compound & system & functional & remark & ε$_{∞}$ along a & optical dielectric constant along the b axis & optical dielectric constant along the c axis \\
\hline
8-formula-unit BaTiO$_{3}$ perovskite supercell with 1 Zn substituted for Ti and 2 La for Ba & most stable configuration found, fully relaxed, monoclinic Cm, pseudocubic a ≤ b ≤ c & PBEsol on r2SCAN+rVV10 geometries & this method missed its lab check & 6.10 & 5.88 & 5.88 \\